Calculations on an interstitial H atom near the interface of a HfSiO4 layer on Si(001) (0.2 Å into the amorphous HfSiO4 from interface 1, the upper (001) face of Si against HfSiO4, bonded to 1 Si at charge +1, bonded to 1 Si at charge -1) with DFT (r2SCAN) (remark: one site in one model; its rebonding leaves an atom further out short of a bond; not converged with the cell's size; its depth differs with its charge; the same calculation in HSE06 missed its lab check) yield a spacing of the (q/q−1) and (q+1/q) charge transition levels, U_eff = ε(q/q−1) − ε(q+1/q), at q = 0 of -1.29 eV.
Calculations on the Si_Ga substitutional defect near the SiO2/GaN interface, polar-face model (3.3 Å into the GaN from interface 1, the Ga face, (0001), of GaN against SiO2, at a site bonded to 4 N) with HISS (remark: one site in one model; the same calculation in HSE06 missed its lab check) yield a spacing of the (q/q−1) and (q+1/q) charge transition levels, U_eff = ε(q/q−1) − ε(q+1/q), at q = 0 of 0.75 eV.
Calculations on Si substituting for C near the SiO2/4H-SiC interfaces on the (0001) and (000-1) faces, model 3 (6.4 Å into the 4H-SiC from interface 1, the Si face, (0001), of 4H-SiC against SiO2, at a site bonded to 4 Si) with HISS (remark: one site in one model; the same calculation in HSE06 missed its lab check) yield a spacing of the (q/q−1) and (q+1/q) charge transition levels, U_eff = ε(q/q−1) − ε(q+1/q), at q = +1 of 0.67 eV.
With HISS, we obtain for a germanium vacancy near the interface of SiO2 with the (001) surface of relaxed Si0.25Ge0.75 (4.7 Å into the Si0.25Ge0.75 from interface 2, at a site bonded to 3 Ge + 1 Si) (remark: one site in one model; a nearby site is lower; a lower state of another sort isn't counted; includes a wider rearrangement of the stack; the carrier is trapped on other atoms nearby; not converged with the cell's size; the same calculation in HSE06 missed its lab check) a spacing of the (q/q−1) and (q+1/q) charge transition levels, U_eff = ε(q/q−1) − ε(q+1/q), at q = 0 of 0.45 eV.
Calculations on N replacing O near the interface of an amorphous Al2O3 layer on amorphous In3GaZn2O8 (2.4 Å into the amorphous In3GaZn2O8 from interface 1, at a site bonded to 2 Ga + 1 Zn) with hybrid DFT (HSE06) (remark: one site in one model; includes a wider rearrangement of the stack; not converged with the cell's size; its depth differs with its charge; this method missed its lab check) yield a spacing of the (q/q−1) and (q+1/q) charge transition levels, U_eff = ε(q/q−1) − ε(q+1/q), at q = +4 of -0.06 eV.
With hybrid DFT (HSE06), we obtain for Ga vacancy point defect near the junction of GaN(0001) and Al0.5Ga0.5N lattice-coherent with it in the plane (3.5 Å into the Al0.5Ga0.5N from interface 2, the N face, (000-1), of GaN against Al0.5Ga0.5N, at a site bonded to 4 N) (remark: one site in one model; a broken-symmetry spin state; this method missed its lab check) a spacing of the (q/q−1) and (q+1/q) charge transition levels, U_eff = ε(q/q−1) − ε(q+1/q), at q = 0 of 0.71 eV.
With HISS, we obtain for a Si vacancy defect near the (001) Si/Si2N2O interface (2.3 Å into the Si from interface 1, at a site bonded to 4 Si) (remark: one site in one model; a nearby site is lower; a lower state of another sort isn't counted; includes a wider rearrangement of the stack; the same calculation in HSE06 missed its lab check) a spacing of the (q/q−1) and (q+1/q) charge transition levels, U_eff = ε(q/q−1) − ε(q+1/q), at q = 0 of 0.72 eV.
With HISS, we obtain for interstitial O near the interface of monoclinic HfO2(001) on amorphous SiO2 (0.3 Å into the monoclinic HfO2 from interface 2, bonded to 2 Si at charge +2, bonded to 2 Si at charge -2) (remark: one site in one model; the defect moves or rebonds away from this site; the same calculation in HSE06 missed its lab check) a spacing of the (q/q−1) and (q+1/q) charge transition levels, U_eff = ε(q/q−1) − ε(q+1/q), at q = -1 of -0.52 eV.
With HISS, we obtain for Si_i near the SiO2/Si3N4 interface (2.4 Å into the amorphous Si3N4 from interface 1, bonded to 2 N + 1 O + 1 Si at charge +2, bonded to 2 N + 1 Si at charge -2) (remark: one site in one model; includes a wider rearrangement of the stack; the defect moves or rebonds away from this site; its depth differs with its charge; the same calculation in HSE06 missed its lab check) a spacing of the (q/q−1) and (q+1/q) charge transition levels, U_eff = ε(q/q−1) − ε(q+1/q), at q = 0 of 1.84 eV and a spacing of the (q/q−1) and (q+1/q) charge transition levels, U_eff = ε(q/q−1) − ε(q+1/q), at q = -1 of 0.02 eV.
Calculations on a substitutional nitrogen impurity (N_O) in an amorphous oxide of In and Ga in the atomic ratio 1:5 (at an O site originally bonded to Ga at 1.84 Å, Ga at 1.85 Å, Ga at 2.14 Å) with DFT (r2SCAN) (remark: a learned potential made the glass; not checked against measurements, and a related check on crystals missed; a single hole may be bound too weakly; one site in one model) yield an effective correlation energy U_eff of 0.67 eV.
With hybrid DFT (HSE06), we obtain for interstitial hydrogen close to the interface between HfO2 and GaN(0001) (1.3 Å into the amorphous HfO2 from interface 1, the Ga face, (0001), of GaN against HfO2, bonded to 1 O at charge +1, bonded to 2 Hf at charge -1) (remark: one site in one model; includes a wider rearrangement of the stack; the H stays a proton, with its electrons on the stack's own atoms; not converged with the cell's size; this method missed its lab check) a spacing of the (q/q−1) and (q+1/q) charge transition levels, U_eff = ε(q/q−1) − ε(q+1/q), at q = 0 of -2.23 eV.